First-principles data

## SnC (P42/mnm)
PBEsol on HSE06 bands+SOC results
300 K electron mobility averaged over x, y and z: 5325 cm²/Vs
300 K electron mobility parallel to the basal plane: 5107 cm²/Vs
electron mobility parallel to c at 300 K: 5760 cm²/Vs